DFT results

At the LDA (VWN) level, Ni$_{14}$MoV (Imm2) (remark: doubtful: it includes the strain energy of another functional's geometry) shows a ΔE$_{mix}$ vs. P-6m2 VNi$_7$ and P-6m2 MoNi$_7$ of -0.959 meV per atom.